Calculated properties

Cu1 S3 Se1 (P2_1, no. 4) was studied in r2SCAN+rVV10, where its heat of formation equals -0.10 eV atom⁻¹. Within DFT-r2SCAN, iron cobalt silicide (Fe3Co4Si) (P4/mbm, no. 127) is found to have a crystallographic density Dx of 7.97 g/cm3, a cohesive energy Ec of 4.98 eV atom⁻¹ and a density of states at the Fermi energy of 0.291 per eV per atom.